Computed values

[r²SCAN] amorphous InGaZnO4, In atom (bonded to 5 O; 1.90 Å from the defect) at an O vacancy (charge +2; the missing O was bonded to 2 In and 1 Zn; nearest metals In at 1.9 Å, In at 2.3 Å, Zn at 2.4 Å, Ga at 3.4 Å and Ga at 3.5 Å) (remark: not checked against measurements; a learned potential made the glass; includes a lasting rearrangement of the glass; without the cell's charged background, about 0.2 eV higher per unit of positive charge; with the core hole its sign may differ): initial-state contribution to the In 1s binding energy shift from the average over In atoms in the defect-free film = 0.35 eV, initial-state In 1s core-level binding energy shift relative to the same atom in the defect-free structure = 0.49 eV